Within r2SCAN, from the Fermi surface, Ta2RePd2 (#139) is found to have a mean free-carrier plasma frequency ω_pl of 4.06 eV. Within r2SCAN, from the Fermi surface, Li4ZnAl3 (#115) is found to have a mean free-carrier plasma frequency ω_pl of 5.52 eV. Within r2SCAN, from the Fermi surface, Rh2BeSi (#225) is found to have a mean free-carrier plasma frequency ω_pl of 5.30 eV. B2 ScAu was studied in r2SCAN, from the Fermi surface, where its mean free-carrier plasma frequency ω_pl equals 5.90 eV. Zr5Si3S (#193) was studied in PBEsol, from the Fermi surface, where its mean free-carrier plasma frequency ω_pl equals 2.71 eV. Within r2SCAN+rVV10, from the Fermi surface, Y2Tl3O2 (#139) is found to have a mean free-carrier plasma frequency ω_pl of 5.36 eV. Within r2SCAN, from the Fermi surface, Ti2Pd3Pt3 (#194) is found to have a mean free-carrier plasma frequency ω_pl of 2.54 eV. Within r2SCAN, from the Fermi surface, NbMnGe (#189) is found to have a mean free-carrier plasma frequency ω_pl of 2.30 eV.